Calculated properties

Task: estimate the r2SCAN result for Zr substituting for Rh at the Σ5 (310)[001] symmetric tilt grain boundary in CsCl-type RhAl (most stable site, one solute atom per 0.84 nm²).
Answer: shortest Zr-Al distance from the solute 2.80 Å, shortest Zr-Rh distance from the solute 2.81 Å and Voronoi volume of the Zr solute 17.1 Å³